Simulation summary

[ωB97X-D3(BJ)] protonolysis reaction Ta(CH3)3Cl2(g) + PH3(g) → Ta(CH3)2(PH2)Cl2(g) + CH4(g): r_Ta–P (new bond in product 1) = 2.51 Å, MBO of the newly formed Ta–P bond in product 1 = 1.14, q_Ta (Hirshfeld, product 1) = 0.61 e, newly formed H–C bond distance in product 2 = 1.10 Å, H–C Mayer bond order in the second product (new bond) = 1.00